Computed values

Calculations on Rh2Pd [P-3m1] with DFT (r2SCAN) yield a volume of 14 Å3/atom.
With hybrid DFT (HSE06), we obtain for a (100) film of Mn2Hg5 (about 10 Å thick, with Ag for the outermost Hg) an electron work function of 4.2 eV.
With r2SCAN+rVV10, we obtain for nickel at the gold position in Au2Zn3 [P-3m1] (1 out of 18) a ΔE_sub of 0.3 eV.
With hybrid DFT (HSE06), we obtain for palladium at the platinum position (site 1 of 4) in Mg2ZrPt9 [P4/mmm] (1 out of 18) a ΔE_sub of 0.2 eV.
Calculations on a (100)-oriented surface of VSn2 [I4/mcm] (film thickness 10.0 Å) with hybrid DFT (HSE06) yield a DOS near EF (about ±0.2 eV) of 0.624 states/eV per atom.
With PBEsol+D3, we obtain for Ga6PAs5 [Pm] a calculated widest gap in the density of states around EF of 0.649 eV and a calculated energy gap between occupied and unoccupied states of 0.649 eV.
With DFT (r2SCAN), we obtain for a neutral V-on-W antisite in V3W [P4/mmm] (32-atom cell, W-rich) a formation energy E_f of 0.2 eV.
With rev-vdW-DF2, we obtain for a neutral selenium-on-tin antisite (site 1 of 3) in Sn3Ge5Se2Te6 [Cm] (48-atom host supercell) a calculated energy gap between occupied and unoccupied states of 0.000 eV.
Calculations on a (0001) film of CrAl3 (about 9 Å thick, with Zn for the outermost Al) with HSE12s yield a net spin moment of 1.0 μ_B/atom.
Calculations on Re6Cl17F [Cm] with r2SCAN+rVV10 yield a lattice parameter a of 14.45 Å, a cell parameter along the b axis of 10.18 Å and a unit-cell edge length c of 8.991 Å.
Calculations on a (111)-oriented surface of Fr2PdBr6 [Fm-3m] (film thickness 6.2 Å) with DFT (r2SCAN) yield an electron affinity (EA) of 5.0 eV.
Calculations on Hf2PdAg3 [P4mm] with DFT-PBEsol yield a DOS near EF (about ±0.4 eV) of 0.411 states/eV per atom.
Calculations on a neutral indium-site vacancy in Sc2In2GaN5 [R-3m] (30-atom host supercell) with r2SCAN+rVV10 (remark: doubtful: the moment doesn't fit the electron count, so bands are partly filled on this k-mesh) yield a cell spin magnetic moment of 2.52 μB and a largest local spin magnetic moment μ_spin of 0.500 μB.
With r2SCAN+SOC, we obtain for Pt3B2 [R-3c] a volume of 12 Å3/atom.
With MACE-MPA-0 (machine-learned potential), we obtain for the (110) surface of Ta4Rh5In [P4/mmm] (6.1 Å film) a surface energy γ of 2.1 J/m².
With DFT (LDA), we obtain for a nanosheet of WMo4S4Se6 [Cm] (2 layers thick) an effective mass of electrons of 0.48 m_0.
Calculations on Sr2CaIn2As4 [C2/m] with WC (remark: doubtful: it includes the strain energy of another functional's geometry) yield an E_form of -0.9 eV atom⁻¹.
Calculations on gold at the cobalt position (next to 4 Co and 4 Ir) in IrCo2Ga [F-43m] (1 out of 16) with DFT-PBEsol yield a DOS near EF (about ±0.4 eV) of 1.083 states/eV per atom, an electron spin polarization in an energy window around EF of -63.20 %, a cell spin magnetic moment of 24.81 μB and a largest local spin magnetic moment μ_spin of 1.776 μB.
Calculations on carbon at the phosphorus position (site 1 of 2) in Al5P2As2Sb [R3m] (1 out of 8) with DFT (r2SCAN) (remark: doubtful: the moment doesn't fit the electron count, so bands are partly filled on this k-mesh) yield a cell spin magnetic moment of 0.556 μB and a largest local spin magnetic moment μ_spin of 0.065 μB.
With hybrid DFT (HSE06), we obtain for a (100)-oriented surface of Ba2Cu4Zn5 [C2/m] (film thickness 5.1 Å) a DOS near EF (about ±0.2 eV) of 0.518 states/eV per atom.
With DFT (r2SCAN), we obtain for a neutral germanium-site vacancy (next to 5 Ge, 2 Nb and 3 Ti) in TiNb2Ge6 [C222] (36-atom host supercell) a mean outward NN displacement Δr around the defect of -0.040 Å and a maximum displacement of a host atom from its unrelaxed position of 0.265 Å.
With HSEsol, we obtain for V2MoB6 [P6/mmm] a DOS near EF (about ±0.4 eV) of 0.285 states/eV per atom.
With hybrid DFT (HSE06), we obtain for tungsten at the indium position in rock-salt InAs [Fm-3m] (1 out of 16) a DOS near EF (about ±0.4 eV) of 0.354 states/eV per atom.
With DFT (r2SCAN), we obtain for a (001)-oriented surface of BaAgSi [P2_13] (film thickness 6.8 Å) a mean nearest-neighbour (NN) spacing of 2.746 Å, a distance between the top and bottom atomic planes of the slab of 5.800 Å and a shortest nearest-neighbor distance of 2.403 Å.